BaSe (space group Pm-3m) / r2SCAN+rVV10 / elastic stiffness constant C11 111 GPa / elastic stiffness constant C12 12.3 GPa / elastic stiffness constant C44 13.2 GPa
Nb14S5 (space group Pnma) / r²SCAN / modulus of elasticity in shear 88.1 GPa / elastic modulus (E) 230 GPa / negative ratio of transverse to axial strain 0.30 / crystal density 7.76 g cm⁻³ / bulk modulus B 196 GPa / AU 0.03
GaRuHfSc (space group P4mm, no. 99) / r²SCAN / Im ε_inter at ħω = 0.5 eV 19 / Im ε_inter at ħω = 0.75 eV 21 / Im ε_inter at ħω = 1 eV 24 / Im ε_inter at ħω = 1.25 eV 28 / Im ε_inter at ħω = 1.5 eV 33 / Im ε_inter at ħω = 2 eV 25
MgMo2O10P2 (space group P1, no. 1) / r2SCAN+U / density of states effective mass for electrons 7.8 m_e / CB effective density of states at 300 K 5.4e+20 per cm³ / separation between the lowest conduction band and the next one of the same spin 0.20 eV / valence-band hole effective mass 0.89 m_e / hole density-of-states effective mass 5.0 m_e / effective density of states in the valence band at 300 K 2.8e+20 per cm³
AlAg5Mg2 (space group Pbam, no. 55) / r²SCAN / Re(ε) at 633 nm -15 / imaginary part of the relative permittivity at 633 nm 17
SnTi2 (space group P6_3/mmc, no. 194) / r²SCAN / Ti 3d orbital occupancy per atom 3.0 / band center ε_3d − EF of occupied Ti states -1.41 eV / Sn 5s orbital occupancy per atom 1.4 / band center ε_5s − EF of occupied Sn states -8.36 eV / Sn 5p orbital occupancy per atom 3.2 / band center ε_5p − EF of occupied Sn states -3.20 eV
La5Pd5Cu2 (space group C2/m) / r²SCAN / average volume per atom 23.5 Å³/atom
Ga2Mo (space group Cmcm, no. 63) / r²SCAN / Im ε_inter at ħω = 3 eV 18 / Im ε_inter at ħω = 5 eV 19
LaSeO3F (space group P2_1/m, no. 11) / r²SCAN / mn* at 15° to the bc-plane normal 2.1 m_e / electron m* (∥ b) 2.8 m_e / electron mass 15° off the c-axis 5.2 m_e
HfNb4Mo5 (space group P4/mmm) / r²SCAN / abs. cross section per particle volume (small sphere in water, 400–700 nm) 13 μm²/μm³ / abs. cross section per particle volume (small sphere in water, 700–1350 nm) 3.7 μm²/μm³
CeTl3Se3 (space group P2_1/m, no. 11) / r2SCAN+rVV10 / average Tl Bader charge 0.48 e / average Ce Bader charge 1.78 e / average Se Bader charge -1.07 e
Ba2BiCu2S5 (space group C2/m) / r²SCAN / density of states at the Fermi energy including spin-orbit interaction 0.45 per eV per atom
Zn2Pd8Ti (space group C2/m, no. 12) / r²SCAN / Ti 3d orbital occupancy per atom 2.6 / band center ε_3d − EF of occupied Ti states -2.69 eV / Pd 4d orbital occupancy per atom 9.4 / band center ε_4d − EF of occupied Pd states -2.95 eV / Zn 3d orbital occupancy per atom 10 / band center ε_3d − EF of occupied Zn states -7.25 eV
AuGe13Si17P (space group Pm, no. 6) / r²SCAN / average volume per atom 21.1 Å³/atom
ScYRb2Se4 (space group P2/m, no. 10) / r2SCAN+rVV10 shifted to the HSE06 gap / refractive index extrapolated to infinite wavelength 2.32 / optical permittivity ε_opt 5.40 / index of refraction n for 589 nm light 2.50 / long-wavelength birefringence 0.125 / 589 nm birefringence 0.187 / direct optical absorption onset E_onset at 1 μm⁻¹ 3.21 eV
Y8P3S4 (space group C2/m) / r²SCAN / E_f -2.00 eV atom⁻¹